Calculated properties

compound & space group & system & method & result \\
\hline
TaTi₉Rh₆ & Cm, monoclinic & two solute atoms far from each other & DFT-r2SCAN & minimum Ta–Ta separation 5.300 Å \\
MoCoGe & Pnma & - & r2SCAN+rVV10 & V/N 13.1 Å^3/atom \\
MgY₅Sc₄ & P4/mmm, tetragonal & (101) slab, 10.2 Å thick & DFT-HSE06 & theoretical E_g 0.00 eV \\
Hf₃TiSe₄Te₄ & P3m1, trigonal & Sc_{Hf} (next to 3 Se and 3 Te), 1 out of 9 & r2SCAN+D3(BJ)-ATM & ΔE_sub -0.51 eV \\